First-principles data

bare Si(001)-2×1 surface, reaction AsH2C(CH3)3(g) → AsHC(CH3)3* + H* (dissociative adsorption; AsHC(CH3)3 goes to the Si atom and H to the Ge atom) at neighbouring atoms of two dimers in one row (bare Si and bare Ge), 2.36 nm² simulation cell
functional: transition-state theory on HSE06-D3(BJ)//r2SCAN+rVV10
remark: r2SCAN+rVV10 missed its lab check on barriers; a state with two lone dangling bonds may have a lower, spin-polarized form
log k (base 10, s⁻¹) referenced to the adsorbed state, T = 400 °C: 9.1
log k (base 10, s⁻¹) referenced to the adsorbed state, T = 600 °C: 9.9
log k (base 10, s⁻¹) referenced to the adsorbed state, T = 800 °C: 10.5
log k (base 10, s⁻¹) referenced to the adsorbed state, T = 1000 °C: 10.9

otherwise H-passivated Si(001)-2×1 surface with rebonded SB steps, reaction SiH3* + H* → SiH2* + H2(g) (elimination from an adsorbed fragment; the group's H leaves with the other site's H) at two neighbouring rebonded atoms at a step's foot (Si-SiH3 and Si-H), 4.73 nm² simulation cell
functional: transition-state theory on HSE06-D3(BJ)//r2SCAN+rVV10 with a CCSD(T) cluster correction
remark: not checked against measurements
lg(k/s⁻¹) at 400 °C: -12.1
lg(k/s⁻¹) at 600 °C: -6.4
lg(k/s⁻¹) at 800 °C: -2.9
lg(k/s⁻¹) at 1000 °C: -0.4